Relaxed structures from a DFT study of the etch step (*N)3SiF + HF(g) + NH3(g) → (*N)2SiF2 + *NH + NH3(g) (HF breaking the Si-N back bond, with NH3 as the proton's relay) on amorphous Si3N4 with 4.3 NH2 and 4.3 NH per nm²

They can include metastable forms, forms that only their symmetry keeps from distorting, and reference structures, such as a clean host or a free molecule. Many lattices were held, and may come from another functional. Learned potentials proposed many of the starting structures, and made any amorphous part.

A slab (2 F, 30 H, 46 N and 31 Si atoms), relaxed in r2SCAN+rVV10 with the first 39 atoms held:
109
Lattice="10.7284 0 0 0.5929 10.8538 0 0 0 25" pbc="T T F"
H 2.188 4.547 6
H 5.754 2.33 6.18
H 10.494 4.261 6.169
H 3.997 7.335 6.398
H 6.981 8.052 6.418
H 3.483 2.948 6.589
H 6.258 10.457 6.727
H 5.228 4.859 6.786
Si 1.007 4.577 6.898
H 1.956 8.568 7.009
H 10.335 1.802 7.179
N 3.734 6.919 7.282
Si 5.192 1.868 7.478
N 3.711 2.662 7.536
N 8.811 6.255 7.483
H 2.967 10.382 7.474
N 5.474 0.144 7.553
H 8.732 0.884 7.606
H 11.187 8.916 7.608
N 0.959 6.191 7.706
Si 7.428 7.49 7.714
N 8.138 0.096 7.828
Si 4.791 5.75 7.882
Si 2.231 7.385 7.867
N 10.335 8.554 8.019
N 1.193 3.546 8.275
Si 10.277 6.88 8.401
N 3.258 10.443 8.433
Si 10.619 2.415 8.501
N 6.178 6.616 8.522
Si 6.697 0.455 8.707
N 6.376 2.136 8.839
Si 2.889 3.427 8.774
Si 9.291 9.658 8.783
Si 8.696 4.95 8.914
N 7.897 8.588 8.904
N 9.094 3.269 8.985
N 3.942 4.813 9.137
N 2.371 7.853 9.543
Si 2.261 0.796 9.61
N 0.541 1.144 9.56
Si 3.472 9.261 9.639
Si 7.489 3.04 9.842
N 9.801 5.957 9.79
N 7.271 4.752 9.887
N 3.075 2.262 9.995
N 4.973 8.643 9.981
Si 6.621 8.941 10.003
Si 6.411 6.21 10.222
N 7.1 10.541 10.33
N 9.647 10.54 10.295
Si 3.93 5.077 10.824
N 3.397 10.566 10.81
Si 10.534 0.25 10.883
Si 1.999 7.072 11.114
N 6.921 7.659 11.148
N 4.998 6.274 11.23
N 2.31 5.331 11.294
N 7.787 2.493 11.48
Si 10.017 5.762 11.462
Si 8.428 10.32 11.488
Si 3.661 2.439 11.613
N 4.655 3.773 11.596
Si 4.8 7.95 11.625
N 0.962 9.668 11.601
N 0.407 7.035 11.745
N 10.491 4.113 11.873
N 3.084 8.016 12.132
N 4.717 1.243 12.232
Si 9.427 2.735 12.236
N 10.488 1.34 12.261
Si 1.44 4.242 12.346
N 8.97 8.838 12.281
Si 4.329 10.696 12.276
Si 10.636 8.548 12.391
H 5.085 4.014 12.486
N 8.696 6.047 12.483
Si 6.425 1.745 12.562
N 2.219 2.708 12.569
Si 7.892 7.524 12.568
N 5.223 9.287 12.692
Si 2.133 9.339 12.838
N 7.286 0.301 12.859
H 6.182 9.574 12.875
Si 1.281 1.398 13.219
H 8.509 5.46 13.307
N 2.9 10.821 13.318
F 1.418 4.905 13.812
H 8.201 10.848 13.794
N 6.201 2.776 13.889
N 0.847 8.762 13.866
N 9.075 2.889 14.001
N 7.109 7.53 14.081
H 6.725 3.603 14.19
H 8.478 2.122 14.319
H 6.243 8.011 14.268
H 5.371 2.633 14.444
H 8.582 3.814 14.372
H 9.992 2.745 14.484
H 0.979 7.987 14.506
H 7.179 6.638 14.577
N 0.816 1.884 14.82
F 7.807 4.865 14.766
H 9.897 9.769 15.097
H 8.39 9.166 15.194
H 1.535 2.41 15.304
N 8.936 10.018 15.334
H 0.52 1.119 15.419
H 8.904 10.235 16.325

A slab (2 F, 30 H, 46 N and 31 Si atoms), relaxed in r2SCAN+rVV10 with the first 39 atoms held:
109
Lattice="10.7284 0 0 0.5929 10.8538 0 0 0 25" pbc="T T F"
H 2.188 4.547 6
H 5.754 2.33 6.18
H 10.494 4.261 6.169
H 3.997 7.335 6.398
H 6.981 8.052 6.418
H 3.483 2.948 6.589
H 6.258 10.457 6.727
H 5.228 4.859 6.786
Si 1.007 4.577 6.898
H 1.956 8.568 7.009
H 10.335 1.802 7.179
N 3.734 6.919 7.282
Si 5.192 1.868 7.478
N 3.711 2.662 7.536
N 8.811 6.255 7.483
H 2.967 10.382 7.474
N 5.474 0.144 7.553
H 8.732 0.884 7.606
H 11.187 8.916 7.608
N 0.959 6.191 7.706
Si 7.428 7.49 7.714
N 8.138 0.096 7.828
Si 4.791 5.75 7.882
Si 2.231 7.385 7.867
N 10.335 8.554 8.019
N 1.193 3.546 8.275
Si 10.277 6.88 8.401
N 3.258 10.443 8.433
Si 10.619 2.415 8.501
N 6.178 6.616 8.522
Si 6.697 0.455 8.707
N 6.376 2.136 8.839
Si 2.889 3.427 8.774
Si 9.291 9.658 8.783
Si 8.696 4.95 8.914
N 7.897 8.588 8.904
N 9.094 3.269 8.985
N 3.942 4.813 9.137
N 2.371 7.853 9.543
Si 2.268 0.796 9.613
N 0.547 1.143 9.559
Si 3.483 9.26 9.634
Si 7.491 3.038 9.836
N 9.805 5.951 9.789
N 7.269 4.744 9.88
N 3.08 2.263 9.998
N 4.978 8.639 10.01
Si 6.637 8.922 10.037
Si 6.426 6.207 10.22
N 7.101 10.538 10.337
N 9.643 10.547 10.302
Si 3.929 5.089 10.821
N 3.422 10.563 10.809
Si 10.533 0.258 10.88
Si 1.965 7.064 11.106
N 7.015 7.605 11.101
N 5.007 6.28 11.237
N 2.3 5.332 11.283
N 7.793 2.492 11.473
Si 9.999 5.759 11.463
Si 8.423 10.346 11.501
Si 3.669 2.447 11.616
N 4.652 3.787 11.595
Si 4.723 7.937 11.625
N 0.966 9.674 11.591
N 11.107 7.045 11.747
N 10.493 4.114 11.871
N 3.039 7.987 12.142
N 4.734 1.261 12.241
Si 9.434 2.735 12.235
N 10.504 1.345 12.26
Si 1.439 4.243 12.342
N 8.961 8.872 12.318
Si 4.377 10.696 12.262
Si 10.627 8.568 12.391
H 5.092 4.031 12.479
N 8.675 6.028 12.483
Si 6.442 1.774 12.571
N 2.228 2.714 12.572
Si 7.903 7.532 12.557
N 5.27 9.277 12.602
Si 2.135 9.35 12.827
N 7.387 0.391 12.887
Si 1.3 1.396 13.216
N 2.931 10.818 13.311
H 8.566 5.498 13.357
H 5.588 9.072 13.544
F 1.42 4.907 13.808
H 7.969 10.715 13.758
N 6.195 2.817 13.89
N 0.84 8.795 13.864
N 9.073 2.899 13.996
N 7.082 7.605 14.061
H 6.729 3.632 14.205
H 8.453 2.138 14.28
H 5.329 2.714 14.398
H 8.591 3.833 14.382
H 9.98 2.726 14.488
H 0.974 8.025 14.511
H 7.115 6.724 14.575
H 7.379 8.369 14.66
N 0.83 1.866 14.824
F 7.845 4.876 14.81
H 9.78 9.789 15.044
H 1.53 2.43 15.293
H 0.597 1.082 15.427
N 8.925 9.962 15.578
H 9.06 10.829 16.089
H 8.884 9.23 16.282

A slab (2 F, 30 H, 46 N and 31 Si atoms), relaxed in r2SCAN+rVV10 with the first 39 atoms held:
109
Lattice="10.7284 0 0 0.5929 10.8538 0 0 0 25" pbc="T T F"
H 2.188 4.547 6
H 5.754 2.33 6.18
H 10.494 4.261 6.169
H 3.997 7.335 6.398
H 6.981 8.052 6.418
H 3.483 2.948 6.589
H 6.258 10.457 6.727
H 5.228 4.859 6.786
Si 1.007 4.577 6.898
H 1.956 8.568 7.009
H 10.335 1.802 7.179
N 3.734 6.919 7.282
Si 5.192 1.868 7.478
N 3.711 2.662 7.536
N 8.811 6.255 7.483
H 2.967 10.382 7.474
N 5.474 0.144 7.553
H 8.732 0.884 7.606
H 11.187 8.916 7.608
N 0.959 6.191 7.706
Si 7.428 7.49 7.714
N 8.138 0.096 7.828
Si 4.791 5.75 7.882
Si 2.231 7.385 7.867
N 10.335 8.554 8.019
N 1.193 3.546 8.275
Si 10.277 6.88 8.401
N 3.258 10.443 8.433
Si 10.619 2.415 8.501
N 6.178 6.616 8.522
Si 6.697 0.455 8.707
N 6.376 2.136 8.839
Si 2.889 3.427 8.774
Si 9.291 9.658 8.783
Si 8.696 4.95 8.914
N 7.897 8.588 8.904
N 9.094 3.269 8.985
N 3.942 4.813 9.137
N 2.371 7.853 9.543
Si 2.272 0.796 9.612
N 0.554 1.148 9.556
Si 3.482 9.259 9.632
Si 7.491 3.036 9.838
N 9.797 5.957 9.796
N 7.273 4.746 9.892
N 3.082 2.264 9.997
N 4.976 8.629 9.987
Si 6.629 8.93 10.032
Si 6.423 6.21 10.223
N 7.106 10.54 10.332
N 9.652 10.565 10.29
Si 3.929 5.088 10.82
N 3.428 10.563 10.805
Si 10.544 0.261 10.877
Si 1.969 7.069 11.103
N 6.987 7.622 11.122
N 5.005 6.279 11.239
N 2.302 5.333 11.282
N 7.792 2.479 11.476
Si 9.996 5.775 11.477
Si 8.439 10.353 11.484
Si 3.667 2.447 11.614
N 4.653 3.786 11.592
Si 4.728 7.943 11.618
N 0.979 9.679 11.583
N 0.386 7.049 11.745
N 10.484 4.126 11.887
N 3.045 7.993 12.129
N 4.733 1.259 12.235
Si 9.436 2.735 12.237
N 10.506 1.351 12.254
Si 1.439 4.248 12.341
N 8.988 8.881 12.284
Si 4.373 10.696 12.262
Si 10.648 8.577 12.393
H 5.12 4.012 12.466
N 8.696 6.079 12.526
Si 6.434 1.761 12.563
N 2.227 2.719 12.569
Si 7.91 7.575 12.555
N 5.246 9.281 12.599
Si 2.145 9.354 12.827
N 7.389 0.381 12.887
Si 1.299 1.401 13.215
N 2.93 10.831 13.306
H 8.493 5.509 13.358
H 5.858 9.159 13.409
H 7.806 10.617 13.672
F 1.45 4.919 13.808
N 6.173 2.794 13.883
N 0.857 8.802 13.855
N 9.07 2.885 13.999
N 7.103 7.869 14.044
H 4.214 5.595 14.147
H 6.738 3.573 14.233
H 8.482 2.098 14.281
H 6.312 7.259 14.295
H 5.31 2.68 14.393
H 8.561 3.799 14.373
H 9.984 2.742 14.489
H 0.972 8.063 14.536
N 0.828 1.883 14.817
F 7.751 4.833 14.776
H 5.723 5.324 14.788
N 4.924 5.958 14.775
H 7.756 7.84 14.821
H 1.543 2.421 15.295
H 0.556 1.108 15.415
H 4.524 5.959 15.707
